Calculated properties

| Crystal | Space group | System | Theory | Mean distance from N to 4 Zn neighbours (for the defect's N) [Å] |
|---|---|---|---|---|
| wurtzite ZnO | P63mc | N on O's site next to a vacancy of O, charge +1, Cs symmetry | PBEsol at r²SCAN's lattice | 1.903 |